DFT results

Formula & Space group & Case & Theory & Minimum Mn–As interatomic distance in charge state 0 [Å] & Manganese displacement from the lattice site in the 0 charge state [Å] & Minimum Mn–As interatomic distance in charge state -1 [Å] & Manganese displacement from the lattice site in the -1 charge state [Å] \\
\hline
luzonite Ga3AlAs4 & P-43m & Mn on Al's site, an ordered alloy & HSE06 & 2.49 & 0.01 & 2.51 & 0.00 \\